DFT results

Crystal	Symmetry	Case	Method	Remark	Result
Nb3VS6	P6322	neutral S vacancy, S-rich	r2SCAN	-	formation energy before relaxation 4.09 eV; change in net magnetic moment 0.1 μ_B
orthorhombic ordered Sr0.75Ca0.25O	Cmmm, orthorhombic	point defect Li_Sr, 2a position with (x, y, z) = (0, 0, 0)	r2SCAN with HSE06 band edges	further charges may be stable	number of unpaired electrons in the 0 charge state 1; number of unpaired electrons in the -1 charge state 0.00
aragonite CaCO3	-	point defect V_O, 8d site (0.09, 0.03, 0.82)	DD-RSH-CAM	-	(2+/1+) double donor level above the valence band 3.66 eV; (2+/1+) double donor level below the conduction band 5.40 eV; (1+/0) donor level above the valence band 4.37 eV; (1+/0) donor level below the conduction band 4.68 eV; (0/1−) acceptor level above the valence band 6.80 eV; (0/1−) acceptor level below the conduction band 2.26 eV
monoclinic C12H8CoN2O6(001) slab	C2/c, monoclinic	C termination above HN, from the bulk band edges	r2SCAN+rVV10	-	E_vac − E_CBM 4.10 eV
orthorhombic C2H2AgClN2S2(010) slab	P212121, orthorhombic	H termination above S, N and C	r2SCAN+rVV10	-	energy of occupied surface states above the valence band maximum 0.31 eV; empty surface state depth below EC 0.21 eV; azimuthally averaged tensile surface stress -0.2 N/m
CaFeOSe	Cmc21	(130) surface, ending in O over Fe	r2SCAN	-	outward displacement of the outermost O atoms relative to the slab centre -0.38 angstrom
orthorhombic MoO3	Pna21, orthorhombic	point defect V_Mo, in the growth regime where the defect forms most readily	r2SCAN with HSE06 band edges	further charges may be stable	formation energy E_f of the defect with charge -6 for a Fermi level at the top of the valence band 21.12 eV
BaSnF4	P4/nmm	(001) surface, ending in Sn over 2 F	r2SCAN+rVV10	-	surface energy 0.16 J m⁻²
orthorhombic ScRhSi(101) slab	Pnma, orthorhombic	Sc2Si termination above Rh	r2SCAN	-	surface energy 1.65 J m⁻²
Cu1.875Au0.125O	Pn-3m	random alloy	HSE06	-	computed band-gap energy 1.93 eV
monoclinic UO2(IO3)2(011) slab	P21/c, monoclinic	I termination above O, from the bulk band edges	r2SCAN	-	E_vac − E_CBM 4.64 eV
Gd3Al5O12 garnet	-	neutral point defect V_Gd, Gd-rich chemical potentials	r2SCAN	-	formation energy before relaxation 15.35 eV; change in net magnetic moment 4 μ_B
tetragonal Ag2ZnSnS4	I-4, tetragonal	point defect Al_Sn, in the growth regime where the defect forms most readily	r2SCAN with HSE06 band edges	-	formation energy E_f of the defect with charge +1 for a Fermi level at the top of the valence band 1.35 eV; formation energy E_f of the defect with charge 0 for a Fermi level at the top of the valence band 1.07 eV; formation energy E_f of the defect with charge -1 for a Fermi level at the top of the valence band 1.15 eV
tetragonal Rb3PdH5	P4/mbm, tetragonal	point defect Cd_Rb, 4h position, fractional coordinates 0.18, 0.68, 0.5	r2SCAN with HSE06 band edges	-	no-phonon line energy for hole trapping by the defect in charge state -1 2.17 eV; Franck-Condon shift dFC for capture of a hole by a center of charge -1 1.32 eV; ⟨ħω⟩ (h⁺ capture, initial q = -1) 44 meV; lower bound on the HR factor for hole capture at charge -1 29.9; crossing-point barrier for nonradiative multiphonon hole capture by the center in charge state -1 0.14 eV; vertical emission energy for radiative hole capture by the -1 state 0.85 eV
CaIn2F8	C2/m	Zr on In's site	r2SCAN with HSE06 band edges	further charges may be stable	number of unpaired electrons in the +1 charge state 0.00; number of unpaired electrons in the 0 charge state 1
melilite-type Ba2CoSi2O7	-	Co/Si site exchange, charge: 0	r2SCAN+U	-	swap energy ΔE_swap for two nearby atoms 2.46 eV